DFT results

GGA-PBEsol run on MgAs2O6 (11-20) surface in P-31m, trigonal, 4.8 Å film finished: E_vac − E_CBM = 5.74 eV
r²SCAN run on Ag2CaTeSe4 (110) surface in Imma, orthorhombic, 8.5 Å film finished: surface energy σ = 0.27 J/m^2
SevenNet-0 (machine-learned potential) run on Ba4B2N4O in Cmce, orthorhombic, Al substituting for B, 1 in 8 finished: substitution energy E_sub = 3.22 eV
HSE run on InGa4Al2As7 in R3m, neutral Al-on-As antisite (site 5 of 7), 42-atom cell (remark: doubtful: the moment doesn't fit the electron count, so bands are partly filled on this k-mesh) finished: calculated largest spacing between adjacent energy levels near the Fermi level = 0.231 eV, calculated ε(lowest unoccupied) − ε(highest occupied) = 0.000 eV, M_tot per cell = 1 μ_B, largest local magnetic moment (spin contribution) = 0.122 μ_B